DFT results

reaction Rh(C2H4)2(acac)* → Rh(C2H4)(acac)* + C2H4* on Rh(211) precovered with 5.6 CH3 per nm², 1.78 nm² cell, acac: acetylacetonate; r2SCAN+rVV10//rev-vdW-DF2 (remark: the same calculation in rev-vdW-DF2 missed its lab check on clean surfaces' barriers; DFT didn't follow the whole path; the slab's lower magnetic state isn't used; it binds differently on the clean surface); coverage-induced shift of the transition-state energy from its clean-surface value, both relative to the gas phase 1.80 eV
reaction Ru(CH3)Cp(CO)2* → Ru(cyclo[CCHCHCHCH])(CH3)(CO)2* + H* on Ru(0001) precovered with 6.3 CH3 per nm², 1.59 nm² cell; RPBE//rev-vdW-DF2 (remark: the layer rearranges into a higher form than its reference, and a lower one may exist; the search may have missed a lower arrangement of the layer); coverage-induced shift of the transition-state energy from its clean-surface value, both relative to the gas phase 2.51 eV
the reaction Cu(P(CH3)3)(Cp)* → Cu(Cp)* + P(CH3)3* on Al-terminated θ-CuAl2(001) precovered with 6.0 C2H5 per nm², 1.83 nm² cell; RPBE//rev-vdW-DF2 (remark: the surface itself rearranges; the layer rearranges into a higher form than its reference, and a lower one may exist; the search may have missed a lower arrangement of the layer; getting through the layer probably has a higher barrier; it binds differently on the clean surface); coverage-induced shift of the transition-state energy from its clean-surface value, both relative to the gas phase 3.67 eV
elementary step Si3H8* → SiH3SiHSiH3* + H* on CoSi(100) (Co/Si termination, CH2CHCH2 precoverage 3.4 nm⁻²), 1.17 nm² cell; r2SCAN+rVV10//rev-vdW-DF2 (remark: the same calculation in rev-vdW-DF2 missed its lab check on clean surfaces' barriers; the layer rearranges into a higher form than its reference, and a lower one may exist; the slab's lower magnetic state isn't used; the clean surface's value is doubtful); coverage-induced shift of the transition-state energy from its clean-surface value, both relative to the gas phase 2.06 eV
Si3H8* → SiH3SiH2SiH2* + H* on NiSi(111) (Ni/Si-terminated) with 1.9 nm⁻² of preadsorbed acetylacetonate, 1.54 nm² cell, acac: acetylacetonate; RPBE//rev-vdW-DF2 (remark: the clean surface's cell may differ in width; it binds differently on the clean surface); coverage-induced shift of the transition-state energy from its clean-surface value, both relative to the gas phase 0.43 eV
the reaction Co(tmeda)Cl2* → Co(tmeda)Cl* + Cl* on Si-terminated CoSi2(111) precovered with 8.1 Cl per nm², 1.49 nm² cell, tmeda: tetramethylethylenediamine; r2SCAN+rVV10//rev-vdW-DF2 (remark: the same calculation in rev-vdW-DF2 missed its lab check on clean surfaces' barriers; the barrier may be far too high, as the path may not begin at the reactant's lowest pose; the surface itself rearranges; the clean surface was searched harder than the layer; only an estimate, as no saddle converged; it binds differently on the clean surface); coverage-induced shift of the transition-state energy from its clean-surface value, both relative to the gas phase 3.43 eV
Ta(CH3)3Cl2(ads) → Ta(CH3)3Cl(ads) + Cl(ads) on Al3Ta(110) (Al termination, Al precoverage 17.2 nm⁻²), 1.4 nm² cell; optB88-vdW//rev-vdW-DF2 (remark: the same calculation in rev-vdW-DF2 missed its lab check on clean surfaces' barriers; it binds differently on the clean surface); coverage-induced shift of the transition-state energy from its clean-surface value, both relative to the gas phase 0.14 eV
dissociation of adsorbed N2H4 into 2 adsorbed NH2 on Mo(321) at an acac precoverage of 1.8 nm⁻², 1.67 nm² cell, acac: acetylacetonate; optB88-vdW//rev-vdW-DF2 (remark: the same calculation in rev-vdW-DF2 missed its lab check on clean surfaces' barriers; the layer has a lower arrangement that the search missed; the clean surface's cell may differ in width); coverage-induced shift of the transition-state energy from its clean-surface value, both relative to the gas phase 0.09 eV
decomposition of SiHCl3* to SiCl3* + H* over silicon-terminated Mo3Si(110) with preadsorbed chlorine (8.9 atoms/nm²), 1.35 nm² cell; rev-vdW-DF2 (remark: this method missed its lab check on clean surfaces' barriers; the layer rearranges into a higher form than its reference, and a lower one may exist; DFT didn't follow the whole path; it binds differently on the clean surface; the clean surface's value is doubtful); coverage-induced shift of the transition-state energy from its clean-surface value, both relative to the gas phase 2.77 eV
reaction Si2H6* + Cl* → SiH3SiH2* + HCl* on Si-terminated MnP-type RhSi(011) (axes b < a < c) precovered with 8.8 Cl per nm², 1.58 nm² cell; rev-vdW-DF2 (remark: this method missed its lab check on clean surfaces' barriers; the clean surface was searched harder than the layer; DFT didn't follow the whole path; it binds differently on the clean surface); coverage-induced shift of the transition-state energy from its clean-surface value, both relative to the gas phase 1.05 eV
Al(CH3)2Cl* → Al(CH3)Cl* + CH3* on the (111) face of Al3Sc, Al/Sc-terminated, with 8.6 CH3 nm⁻² preadsorbed, 1.16 nm² cell; optB88-vdW//rev-vdW-DF2 (remark: the same calculation in rev-vdW-DF2 missed its lab check on clean surfaces' barriers; it binds differently on the clean surface); coverage-induced shift of the transition-state energy from its clean-surface value, both relative to the gas phase 2.46 eV
cleavage of SiHCl3* into SiHCl2* and Cl* on CsCl-structured RuSi(110) with Ru/Si termination and 14.4 preadsorbed Si per nm², 0.97 nm² cell; RPBE//rev-vdW-DF2 (remark: the surface itself rearranges; it binds differently on the clean surface; the clean surface's value is doubtful); coverage-induced shift of the transition-state energy from its clean-surface value, both relative to the gas phase -0.29 eV
the reaction Ir(EtCp)(CO)2* + O* → Ir(cyclo[C(CHCH3)CHCHCHCH])(CO)2* + OH* on Ir(111) precovered with 7.4 O per nm², 1.61 nm² cell; rev-vdW-DF2 (remark: this method missed its lab check on clean surfaces' barriers; the clean surface's cell may differ in width); coverage-induced shift of the transition-state energy from its clean-surface value, both relative to the gas phase 2.34 eV
reaction Ru(acac)2(CO)2* → Ru(acac)(CO)2* + acac* on Al-terminated RuAl(100) precovered with 14.9 Al per nm², 1.61 nm² cell, acac: acetylacetonate; rev-vdW-DF2 (remark: this method missed its lab check on clean surfaces' barriers; the layer is metastable; the clean surface was searched harder than the layer; DFT didn't follow the whole path; it binds differently on the clean surface); coverage-induced shift of the transition-state energy from its clean-surface value, both relative to the gas phase 2.48 eV
reaction Pt(PF3)2* → Pt(PF3)* + PF3* on Si-terminated PtSi(011) (axes b < a < c) precovered with 10.1 Si per nm², 1.58 nm² cell; RPBE//rev-vdW-DF2 (remark: it binds differently on the clean surface); coverage-induced shift of the transition-state energy from its clean-surface value, both relative to the gas phase -0.72 eV